{"formula": "orthorhombic Ti4N3", "sg": "Cmmm", "case": "Sn_Ti (5-fold site), site fraction 1/16", "xc": "PBEsol", "substitution energy E_sub [eV]": 5.8}
{"formula": "NbMnFeAl", "sg": "F-43m", "case": "V substituting for Nb, 1 in 8", "xc": "r2SCAN", "remark": "doubtful", "substitution energy E_sub [eV]": -0.1}